DFT results

* SrTiO3 in non-crystalline form, reaction Ti-O + H2O → Ti-OH + H-O of one molecule with one Ti-O bond, at one 1.78 Å bond picked as typical, with the attacked Ti bonded to 4 O, and the leaving O to 1 Ti and 3 Sr at angles of 99°, 108° and 133° to the bond, before the molecule comes: r²SCAN+rVV10 (remark: a learned potential made the glass) Bader charge of the attacked Ti 2.15 e, Bader charge of the leaving O -1.27 e
* TiO2 in non-crystalline form, reaction Ti-O + H2 → Ti-H + H-O of one molecule with one Ti-O bond, at one 1.83 Å bond picked for a low transition state, with the attacked Ti bonded to 6 O, and the leaving O to 2 Ti at an angle of 146° to the bond, in the product: r²SCAN+rVV10 (remark: a learned potential made the glass; other bonds change too; reducing the cations instead may be far more favourable; the attacked bond doesn't fully break) Bader charge of the attacked Ti 2.27 e, Bader charge of the leaving O -1.24 e, Bader charge of the molecule's attacking H -0.40 e, Bader charge of the transferred H 0.67 e
* TiSi2O6 in non-crystalline form, reaction Ti-O + H2O → Ti-OH + H-O of one molecule with one Ti-O bond, at one 1.81 Å bond picked as typical, with the attacked Ti bonded to 4 O, and the leaving O to 1 Si and 1 Ti at an angle of 155° to the bond, with the molecule beside it, before it reacts: r²SCAN+rVV10 (remark: a learned potential made the glass; other bonds change too) Bader charge of the attacked Ti 2.36 e, Bader charge of the leaving O -1.38 e, Bader charge of the molecule's O -1.30 e, Bader charge of the transferred H 0.68 e